DFT results

orthorhombic Hg3Mg2Te5 in F222, orthorhombic; DFT-r2SCAN; mean atomic volume 34.8 Å^3/atom
rhombohedral AlY4Zn3 in R-3m, rhombohedral; DFT-HSE06; formation energy from the elements -0.43 eV/atom
Z-phase CrNNb, substitutional Sn on the Cr site, substitution level 1/8; DFT-HSE06; DOS near EF (about ±0.4 eV) 0.270 states/eV per atom
monoclinic Ag4Al7Cu2In in Cm, monoclinic, intermediate defect pair; vdW-DF-C09; DOS near EF (about ±0.4 eV) 0.345 states/eV per atom
C15 Cr2Ta, substitutional Au on the Ta site, substitution level 1/8; MN15-L; DOS near EF (about ±0.4 eV) 0.817 states/eV per atom
tetragonal CuIrSc2 in P4/mmm, tetragonal, neutral Cu vacancy defect, relative to the pure elements, supercell of 32 atoms; DFT-HSE06 (remark: doubtful: it includes the strain energy of another functional's geometry); ΔEf 0.74 eV
tetragonal Al4GaY5(101) in P4/mmm, tetragonal, 10.5-Å-thick slab; MACE-MPA-0 (machine-learned potential); γ_surf 1.28 J/m2
tellurantimony (Sb2Te3), substitutional Ag on the Sb site, substitution level 1/14; HSE06+D3(BJ) (remark: doubtful: the k-mesh, or the interpolation on it, may be too coarse); calculated maximum gap around the Fermi energy 0.310 eV; vs experimental value: undoped Sb2Te3 (tetradymite, R-3m): band gap = 0.3 eV (298 K)
CsZnInP2 in C2/m; HISS; calculated energy band gap 1.86 eV
HfTiZr4N2 in C2/m; DFT-HSE06; calculated energy band gap 0.00 eV
cubic OsSbTa in F-43m, cubic; DFT (LDA) (remark: doubtful: it includes the strain energy of another functional's geometry); formation energy from the elements -0.23 eV/atom
Sr2Ag in I4/mcm, (101) surface, 15.8 Å film; v2-sregTM (remark: doubtful); DOS near EF (about ±0.2 eV) 0.824 states/eV per atom
Al4CoRu3, (100)-oriented film, film thickness ~8 Å, {110}-oriented with respect to the parent cubic axes, Cu in place of the outermost Al; DFT-HSE06 (remark: doubtful); work function φ 4.48 eV
beta′-Mg9Si5, substitutional Mo on the Mg site (11-fold site), substitution level 1/18; DFT-r2SCAN; substitutional energy 1.66 eV
monoclinic ClLaO2Pb in P21/m, monoclinic; SevenNet-0+D3(BJ) (machine-learned potential); mean atomic volume 22.1 Å^3/atom
tetragonal Ca5In4Zn(110) in P4/mmm, tetragonal, 5.3-Å-thick slab; PET-OMat-S (machine-learned potential) (remark: doubtful: the cells may differ in a second way, such as a distortion that only some of them made, so their differences needn't come from the stated change); γ_surf 0.52 J/m2